DFT results

With r2SCAN+rVV10, we obtain for Ru(10-10) slab, initially bare, with N surface coverage of 1.1 atoms per square nanometre (0.92 nm² cell) (remark: from a provisional projection; r2SCAN+rVV10's magnetism here may be an artefact) an initial-state average ICOHP of the back bonds to Ru left unbroken, for surface Ru that gains 1 added N neighbours of -1.61 eV and a mean ICOHP per intact Ru–Ru back bond in the modified surface, surface Ru carrying 1 added N of -1.39 eV.